[DFT-r2SCAN] glassy InGaZnO4, Ga atom (bonded to 4 O; 3.57 Å from the defect) at interstitial H (charge +1; as a hydroxyl; nearest metals Ga at 2.4 Å, Ga at 2.6 Å, In at 2.7 Å, In at 2.8 Å and In at 2.8 Å) (remark: such values missed their lab check; a learned potential made the glass): quadrupole coupling C_Q of ⁷¹Ga = -14.8 MHz, field-gradient asymmetry η = 0.69